DFT results

1. the reaction MoOCl4* → MoCl4* + O* on Mo(321) precovered with 10.8 H per nm², 1.11 nm² cell: harmonic transition-state theory on RPBE//rev-vdW-DF2 (remark: the barrier may be too high, as the path starts above the reactants' lowest state; the layer rearranges into a higher form than its reference, and a lower one may exist; may be too fast, as any rise to the separated fragments isn't counted; further bonds break past the saddle) log10 of the reactive uptake coefficient at 300 °C, excluding site blocking by the layer 0.0